Simulation summary

| Compound | Method | Remark | Result |
|---|---|---|---|
| CuZn(110) on TiO2(110) (rutile structure) | r2SCAN+rVV10 | this method failed a lab check: a work of adhesion's change between two substrates | reversible work per unit area to separate the interface into two free surfaces 0.76 J m-2; W$_{ad}$ (capped at 2γ_metal) 0.76 J m-2; contact angle θ 122 deg |
| P63/mmc NiAs(10-10) on P3121 GeO2(10-11) | r2SCAN+rVV10 | this method failed a lab check: work of separation | work per unit area to separate the interface into two free surfaces 0.55 J m-2 |
| Bi$_{4}$Si$_{3}$O$_{12}$(110) on an IrF$_{3}$(10$\bar{1}$4) substrate | r2SCAN+rVV10 | - | work per unit area to separate the interface into two free surfaces 1.85 J m-2 |
| MgAu(110) on a Cu$_{3}$NbS$_{4}$(110) substrate | r2SCAN+rVV10 | this method failed a lab check: work of separation | work per unit area to separate the interface into two free surfaces 0.79 J m-2 |
| Cmmm Ta5B6(010) on P42/mnm IrO2(110) | r2SCAN+rVV10 | - | work per unit area to separate the interface into two free surfaces 5.81 J m-2; shortest nearest-neighbor distance across the interface 2.07 Å; ΔΦ (Ta$_{5}$B$_{6}$ relative to IrO$_{2}$) -1.57 eV |
| MgCN$_{2}$(01$\bar{1}$2) on a Bi$_{12}$GeO$_{20}$(100) substrate | r2SCAN+rVV10 | - | work per unit area to separate the interface into two free surfaces 0.54 J m-2; interface dipole potential step ΔV 1.20 eV |
| P-62m Pd2Si(10-10) on Imm2 SrSi6N8(100) | r2SCAN+rVV10 | this method failed a lab check: work of separation | work per unit area to separate the interface into two free surfaces 2.08 J m-2 |
| cubic C(110) on a ScPtSb(110) substrate | r2SCAN+rVV10 | - | work per unit area to separate the interface into two free surfaces 2.54 J m-2; interface dipole potential step ΔV 1.83 eV |